Calculated properties

N2O in #62, (201) surface plane by r2SCAN+rVV10 → E_surf 0.09 J/m²
orthorhombic CaTiO3, (121) surface plane by r²SCAN → E_surf 1.17 J/m²
Fe8Co2Ga in C2/m, (11-1) surface by r²SCAN → E_surf 2.53 J/m²
Pd5B in #14, (001) surface plane by r²SCAN → E_surf 1.68 J/m²